Computed values

Calculations on beta-NaFeO2-type magnesium silicon nitride with r2SCAN yield a density of 3.16 g/cm³, an energy above competing phases of -216 meV/atom and a cohesive energy of 5.36 eV/atom. Measurements on it find a density of 3.12 g/cm³ (X-ray density, X-ray powder diffraction).